Calculated properties

GGA-PBE predicts that CoCu3 (space group I4/mmm) has a density of states within about 0.2 eV of the Fermi level of 1.177 states/eV per atom, a mean Fermi velocity of 1.908 10⁵ m/s, a spin polarisation near the Fermi level of -75.41 % and a largest spin moment on one atom of 1.401 μB.
PW91 predicts that a freestanding sheet of V$_{2}$Se$_{3}$S has a net magnetic moment of 0.16 μB/atom.